| compound | space group | functional | long-wavelength refractive index | ε_inf | refractive index n (λ = 589 nm) | double refraction at long wavelengths | birefringence at a wavelength of 589 nm | Abbe number Vd | experiment |
|---|---|---|---|---|---|---|---|---|---|
| K2Mg3F8 | C2/m, no. 12 | r2SCAN shifted to the HSE06 gap | 1.35 | 1.82 | 1.35 | 0.001 | 0.001 | 120 | - |
| RbKIn2Cl8 | I-4, no. 82 | r2SCAN+rVV10 shifted to the HSE06 gap | 1.67 | 2.80 | 1.70 | 0.013 | 0.014 | 38 | - |
| P4N4Br8 | P42/n | r2SCAN+rVV10 shifted to the HSE06 gap | 1.89 | 3.58 | 1.93 | 0.102 | 0.112 | 31 | P4N4Br8 (Pnma): refractive index = 1.742 (single crystal, middle principal value) |
| K3IrF8 | I4/mmm | r2SCAN shifted to the HSE06 gap | 1.58 | 2.51 | 1.60 | 0.002 | 0.003 | 40 | - |